Simulation summary

gas-phase reaction Ru(dmpd)2 → Ru(CH3C(CH2)CHC(CH2)CH2) + Hdmpd, Hdmpd: 2,4-dimethyl-1,3-pentadiene, dmpd: 2,4-dimethylpentadienyl by transition-state theory on ωB97M(2)//PBE0-D3(BJ) with Lindemann falloff (remark: the same calculation in ωB97M-V missed its lab check on main-group rates; the saddle lies below the separated products; far from the other functionals) => log₁₀ kub (s⁻¹), upper bound at T = 300 °C and p(N2) = 100 Pa -18.6
dimerized Ge(100)-(2×1) with one terminal Ge-H bond per dimer atom, etch step (*Ge)2GeF2 + HF(g) → (*Ge)GeF3 + *GeH (HF breaking the Ge-Ge back bond; once the site has reacted with 1 HF), supercell cross-section 1.28 nm² by RPBE//r²SCAN+rVV10 (remark: not checked against measurements) => energy of adsorption before reaction (negative = favourable) -0.13 eV, reaction energy from separated reactants to product 0.29 eV
a-InGaZnO (In:Ga:Zn = 2:1:2), O atom (bonded to 1 In, 1 Ga and 2 Zn; 2.95 Å from the defect) at an O vacancy holding two H (charge 0; as two H on metals; the missing O was bonded to 2 In, 1 Ga and 1 Zn; nearest metals Zn at 1.9 Å, In at 2.2 Å, Ga at 2.3 Å, In at 2.6 Å and Zn at 3.1 Å) by HSE06 on r²SCAN geometries (remark: such values missed their lab check; a learned potential made the glass; includes a lasting rearrangement of the glass) => ¹⁷O C_Q -2.25 MHz
β-ZrF4(100), ligand transfer F* + AlCl(CH3)2 → Cl* + AlF(CH3)2, which hands Cl to a top Zr atom (originally bonded to 6 F), 1.54 nm² cell by transition-state theory on r²SCAN+rVV10 (remark: this method missed its lab check on barriers; a higher saddle may lie on the way; a lower path may exist; the products lie above the transition state) => log10(k/s⁻¹) from the adsorbed state at 150 °C 8.8, log10(k/s⁻¹) from the adsorbed state at 250 °C 9.5, log10(k/s⁻¹) from the adsorbed state at 350 °C 10.0
sinoite (Si2N2O), B–vacancy complex (B_Si–V_N), charge -1, spin 1/2, about C1 symmetry, nucleus: Si with 1 O at 1.62 Å and 3 N at 1.73 to 1.74 Å, 2.91 Å from the atom with the most spin by PBEsol on HSE06 geometries (remark: this charge is never the stable one) => integrated spin magnetization in the atom's Voronoi volume 0.010 electrons
interstitial H at the metastable form of the coincidence interface of Al-terminated θ-CuAl2(001) with N-terminated WC-type TaN(0001), one solute atom per 1.08 nm², with TaN strained 0.1% and -3.7% to fit a 3:15 surface-cell match at 15° rotation by RPBE (remark: not checked against measurements; an idealized interface, with no sites tried inside the TaN; the clean interface may be only metastable; a lower structure may exist) => most negative segregation energy from an interstitial site in bulk CuAl2 (negative if segregation is favoured) -0.38 eV
gaseous ZrCl3(acac)⁻, doublet, anion of: (acetylacetonato)trichlorozirconium by ωB97X-D3(BJ) => Hirshfeld charge q(Zr) 0.62 e, minimum Hirshfeld atomic charge q(Cl) -0.37 e, highest Hirshfeld charge on any Cl atom -0.31 e, Hirshfeld partial charge on the acetylacetonate (acac) group -0.63 e, Hirshfeld atomic spin population of zirconium 0.09, Hirshfeld spin population on each Cl atom 0.01
Cu4Pd in P42/m, after r2SCAN structural relaxation by r²SCAN + spin-orbit coupling => vF (Fermi-surface average) 8.09 ×10⁵ m/s